Simulation summary

## Ga$_4$CoRu$_3$La$_2$ (C222), iridium substituting for ruthenium (site 2 of 3), site fraction 1/9
DFT-r2SCAN results
lattice constant a: 6.197 Å
lattice constant b: 6.203 Å
lattice constant c: 9.587 Å
mean distance from the doped site to its 4 nearest neighbours: 2.482 Å
change in volume per atom: 0.056 %

## Pd$_3$S (Cmcm), (100) slab, slab thickness = 14.6 Å
DFT-r2SCAN results
mean distance to the nearest neighbour: 2.300 Å
distance between the film's outermost nuclei: 13.61 Å
shortest distance between two atoms: 2.239 Å

## Sc$_2$SbS (R$\bar{3}$m), (11$\bar{2}$0) slab, slab thickness = 9.5 Å
DFT-HSE06 results
work function: 3.61 eV

## V2ZnN (R-3m), (11-20) surface, 8.6 Å film
DFT-r2SCAN results
surface energy: 2.37 J/m²

## Cd4SSe3 (Pmn21), Sb substituting for Se (site 1 of 2), 1 in 12
DFT-r2SCAN results
net spin moment of the cell: 1 μB
largest spin moment on one atom: 0.314 μB

## MoSTe (Pnma), nitrogen substituting for sulfur, site fraction 1/8
BEEF-vdW results
remark: doubtful: it includes the strain energy of another functional's geometry
substitution energy: 1.59 eV

## ZrHf$_2$C$_3$ (I4/mmm), (100) slab, slab thickness = 9.8 Å
DFT-HSE06 results
remark: doubtful: it includes the strain energy of another functional's geometry
surface energy: 3.76 J/m²

## B2 CoFe (Pm-3m), Ru substituting for Co, 1 in 16
DFT-PBEsol results
density of states within about 0.4 eV of the Fermi level: 0.848 states/eV per atom
spin polarisation near the Fermi level: -59.50 %
largest spin moment on one atom: 2.779 μB

## Ti2Ta5 (I4/mmm), neutral Ta vacancy (next to 13 Ta and 1 Ti), 35-atom cell
HISS results
density of states within about 0.4 eV of the Fermi level: 0.934 states/eV per atom

## tetragonal intermetallic V2MoCr (P4/mmm, #123), neutral vanadium antisite on the Mo site, 32-atom cell
r2SCAN+rVV10 results
density of states within about 0.4 eV of the Fermi level: 0.959 states/eV per atom

## Sc$_4$Te$_4$Se (C2/m)
DFT-r2SCAN results
lattice constant a: 13.56 Å
lattice constant b: 4.055 Å
lattice constant c: 10.02 Å
density: 5.360 g/cm³
mean distance to the nearest neighbour: 2.827 Å
β of the conventional cell: 120.1 °

## AuPd$_2$La (Pmma), (001) slab, slab thickness = 20.5 Å
MACE-MPA-0 (machine-learned potential) results
surface energy: 0.78 J/m²

## Ag$_6$Pd$_2$Mg (C2/m), (100) slab, slab thickness = 11.5 Å
DFT-PBEsol results
work function: 4.27 eV

## GaLa$_5$Se$_4$ (I4/m), (100) slab, slab thickness = 19.2 Å
DFT-r2SCAN results
surface energy: 0.89 J/m²

## AlFeLa$_2$O$_6$ (I4/m), zinc substituting for iron, site fraction 1/4
DFT-r2SCAN results
remark: not the ground state
lattice constant a: 5.450 Å
lattice constant c: 7.741 Å
mean distance from the doped site to its 6 nearest neighbours: 2.057 Å
change in volume per atom: -0.146 %

## Ir$_5$Ta (Cmmm)
MS0 results
remark: doubtful: it includes the strain energy of another functional's geometry
formation energy: -0.41 eV per atom